LDA gives WCrO4 (space group Immm) (strained +3% in shear between [001] and [010]) a magnetic moment of 0.00 Bohr magnetons per atom.
PBE+D3(BJ) predicts that VReS2Te2 (space group P-6m2) has a volume per atom of 18.8 Å3/atom.
PBEsol predicts that Pb5S4Se (space group Immm) (remark: doubtful: it includes the strain energy of another functional's geometry) has a formation energy per atom of -0.53 eV atom⁻¹.
HSE06 predicts that SnGe3Se3Te (space group Pm) has a computed lowest direct band-gap energy E_dir of 1.097 eV.